DFT results

Crystal	Case	Theory	Remark	ε(+2/+1) − E_VBM at +2% biaxial (001) strain [eV]
ferroelectric orthorhombic HfO2	W-on-Hf substitution, in its lowest form at each charge	HSE06	the supercell may bias an open shell's anisotropy; it may have changed its form; not checked against measurements	3.140